Compound, Symmetry, Functional, DOS at the Fermi level [per eV per atom]
Zr3RhAl3, Cmcm, r²SCAN, 0.69
orthorhombic Sr3Ca4, "Immm, No. 71", r²SCAN, 1.07
tetragonal WPd3Pt12, "P4/mmm, No. 123", r²SCAN, 1.27
rhombohedral PuZnPN, "R-3m, No. 166", r²SCAN, 0.58
Ba2LaAl2P4, C2/m, r2SCAN+rVV10, 0.39
trigonal Sc7Mg2, "P-31m, No. 162", r²SCAN, 0.89
monoclinic Ba7Au4P, "Cm, No. 8", r²SCAN, 0.74
ZrZnGa, Pnma, r²SCAN, 0.31
rock-salt GeSe, Fm-3m, r²SCAN, 0.003
MnCoAl2, P4/mmm, r²SCAN, 0.33
Zr9V4S, Cmcm, r²SCAN, 1.02
Zr6CuZn5, Immm, r²SCAN, 0.58
YTiPd6, P4/mmm, r²SCAN, 0.25
tetragonal ordered Mg0.5Zn0.5Pd, "P4/mmm, No. 123", r²SCAN, 0.23
orthorhombic Y6Ag5Al, "Cmmm, No. 65", r²SCAN, 0.59
tetragonal La5Rh2Bi, "I4/mcm, No. 140", r²SCAN, 0.74